First-principles data

EV93 run on A-type Gd2O3, (11-20) facet, slab thickness = 7.4 Å finished: net moment = 2.80 μB/atom
mBEEF run on LaCr2Si2C (space group P4/mmm) finished: net moment = 0.41 μB/atom
r²SCAN run on double perovskite Ca2FeOsO6 (space group P21/c), (010) surface, 5.5 Å film (remark: doubtful: the run may have ended in a false, metastable or unconverged electronic or spin state) finished: net moment = 0.80 μB/atom
PBEsol run on FeCuO3 (space group R-3) (remark: not the ground state) finished: net moment = 0.56 μB/atom
PBEsol run on CoPt3Ni3 (space group R3m), (11-20) facet, slab thickness = 6.6 Å finished: net moment = 0.74 μB/atom
r²SCAN run on ScMnGe (space group P-62m) finished: net moment = 1.19 μB/atom
HISS run on Fe6Co (space group R-3m), (0001) facet, slab thickness = 17.0 Å (remark: doubtful: the cells may be in different spin or electronic states, so their differences needn't come from the stated change) finished: net moment = 2.68 μB/atom
LDA run on MnCoCdSi (space group P4mm) finished: net moment = 0.60 μB/atom